wurtzite HgTe (P6$_3$mc, #186), biaxially strained by -0.75% in the (11$\bar{2}$0) plane; PBEsol; energy relative to the unstrained cell 0.686 meV/atom; mean in-plane stress, positive in tension -0.420 GPa
ordered Hf$_{0.25}$Zr$_{0.75}$O$_2$ (Cmmm, #65); PBE; volume 13.0 Å³/atom